## MoSi5C6 (space group P3m1, #156)
PBEsol results
density of states N(E) averaged over approximately E_F ± 0.4 eV: 0.185 states/eV per atom
Hill shear modulus: 150.1 GPa
modulus of elasticity (Hill average): 367.9 GPa
C11: 452.0 GPa
C12: 125.3 GPa
C13: 86.53 GPa

## Zr2Ta2SiGe (space group Imma, #74)
HSE06 results
density of states N(E) averaged over approximately E_F ± 0.4 eV: 0.314 states/eV per atom

## Nb3ZrS5Te3 (space group P3m1, #156)
BEEF-vdW results
density of states N(E) averaged over approximately E_F ± 0.4 eV: 0.616 states/eV per atom

## Y2CoNiSe6 (space group R-3)
PBEsol results
density of states N(E) averaged over approximately E_F ± 0.4 eV: 0.545 states/eV per atom
Hill shear modulus: 30.67 GPa
modulus of elasticity (Hill average): 83.12 GPa
C11: 171.7 GPa
C12: 87.77 GPa
C13: 71.15 GPa

## Co5PtNi2 (space group I4/mmm, #139)
N12 results
density of states N(E) averaged over approximately E_F ± 0.4 eV: 1.163 states/eV per atom
DOS spin polarization near E_F: -63.06 %
largest atomic spin magnetic moment: 1.723 μB
ΔE_mix vs. Pm-3m Co3Ni and Pm-3m Pt3Ni: -8.114 meV/atom

## In (space group Im-3m, #229)
HSE06 results
density of states N(E) averaged over approximately E_F ± 0.4 eV: 0.422 states/eV per atom

## PdCd (space group Pmma, #51), at the lattice parameters of PdAg
HSE06 results
density of states N(E) averaged over approximately E_F ± 0.4 eV: 0.229 states/eV per atom

## Pt3RhCu2Al6 (space group I4mm, #107), biaxially strained by +1% in the (001) plane
PBEsol results
density of states N(E) averaged over approximately E_F ± 0.4 eV: 0.353 states/eV per atom
strain energy: 1.415 meV/atom
mean in-plane stress σ_∥ (positive = tensile): 1.819 GPa

## In7Sn2 (space group P-31m, #162)
PBEsol+SOC results
density of states N(E) averaged over approximately E_F ± 0.4 eV: 0.456 states/eV per atom

## Y6InBiO2 (space group Fm-3m, #225)
r²SCAN results
density of states N(E) averaged over approximately E_F ± 0.4 eV: 0.830 states/eV per atom

## CuPdAu7 (space group P312, #149)
HSE06 results
density of states N(E) averaged over approximately E_F ± 0.4 eV: 0.243 states/eV per atom
highest Γ-point phonon frequency of the simulation cell: 164.8 1/cm
ΔE_mix vs. P-31m Pd2Au7 and P-31m Cu2Au7: -10.66 meV/atom

## Zr2TiSn (space group P4/mmm, #123)
PBEsol results
density of states N(E) averaged over approximately E_F ± 0.4 eV: 1.226 states/eV per atom
highest Γ-point phonon frequency of the simulation cell: 223.1 1/cm